First-principles data

At the HSE06 hybrid DFT level, the tetragonal AlNi2V (110) surface (P4/mmm) (9.3 Å slab) (remark: doubtful: the cells may be in different spin or electronic states, so their differences needn't come from the stated change) shows a work function of 4.51 eV.